Crystal, Space group, System, Functional, Remark, Result
IrTiSi2, P21/m, "Ti_Ir×, 32-atom cell", DFT (PBEsol), -, density of states within about 0.4 eV of the Fermi level 0.564 states/eV per atom
In4O3Te3, P1, -, DFT (PBEsol), doubtful: it relaxed to a cell whose proportions differ from the given one's by over 8%, density of states within about 0.4 eV of the Fermi level 0.064 states/eV per atom
Ni3Co3FeGe, P4mm, "Mn_Fe, 1 in 4", DFT (PBEsol), -, density of states within about 0.4 eV of the Fermi level 1.070 states/eV per atom; spin polarisation near the Fermi level -20.50 %; net spin moment of the cell 28.21 μB; largest spin moment on one atom 2.532 μB
SnZnTe2, P4/mmm, -, vdW-DF, doubtful, density of states within about 0.4 eV of the Fermi level 0.273 states/eV per atom
selenium, Pm-3m, -, DFT (PBEsol), -, density of states within about 0.4 eV of the Fermi level 0.503 states/eV per atom
ZrCo3B2, P6/mmm, -, WC, -, density of states within about 0.4 eV of the Fermi level 0.573 states/eV per atom
Pt3S2Se4, P-3m1, "V_Se× (site 1 of 2), 36-atom cell", optB88-vdW, "doubtful: the average over energy may be far from the value at the Fermi level itself, and can even change the other way", density of states within about 0.4 eV of the Fermi level 0.238 states/eV per atom
WRu2N3, P3m1, -, r2SCAN meta-GGA, -, density of states within about 0.4 eV of the Fermi level 0.568 states/eV per atom
AuCu3-type ScIn3, Pm-3m, "neutral O interstitial, 32-atom cell", DFT (PBEsol), -, density of states within about 0.4 eV of the Fermi level 0.445 states/eV per atom
B2 nickel monoaluminide, Pm-3m, -, SCAN, -, density of states within about 0.4 eV of the Fermi level 0.428 states/eV per atom
IrCu, P4/mmm, -, DFT (PBE), -, "density of states within about 0.4 eV of the Fermi level 1.373 states/eV per atom; Drude plasma energy (mean over directions) 7.376 eV; Drude plasma energy (in the basal plane) 8.046 eV; Drude plasma energy (along c) 5.811 eV; resistivity times mean free path, ρλ (mean over directions) 4.463 10⁻¹⁶ Ω m²; resistivity times mean free path, ρλ (in the basal plane) 3.977 10⁻¹⁶ Ω m²"
GeSiCSn, Pm, "V_Si× (next to 4 Ge), 24-atom cell", r²SCAN+SOC, -, density of states within about 0.4 eV of the Fermi level 0.124 states/eV per atom
BiAl2Ni4Sb, Pm, -, optB88-vdW, -, density of states within about 0.4 eV of the Fermi level 0.493 states/eV per atom; energy of mixing from Ni2AlBi and Ni2AlSb in the Pmn21 structure 14.85 meV/atom
niobium indium carbide MAX phase, P63/mmc, "V_Nb×, 32-atom cell", DFT (PBE), -, density of states within about 0.4 eV of the Fermi level 0.463 states/eV per atom
Ti2CN, R-3m, "Zr_Ti, 25% Zr", WC, -, density of states within about 0.4 eV of the Fermi level 0.308 states/eV per atom
PtNiTe4, C2/m, -, PBE+D3(BJ), -, "density of states within about 0.4 eV of the Fermi level 0.475 states/eV per atom; Drude plasma energy (mean over directions) 4.752 eV; resistivity times mean free path, ρλ (mean over directions) 14.97 10⁻¹⁶ Ω m²; energy of mixing from NiTe2 and PtTe2 in the P-3m1 structure 10.92 meV/atom"